Computed values

We ran DFT (r2SCAN) on Cl at a Σ3(110) twist GB in bcc Mo (one solute atom per 0.84 nm²) (remark: this method missed its lab check) and found that its minimum segregation energy over all sites, relative to a substitutional site in bulk Mo (negative if bound) is -0.61 eV.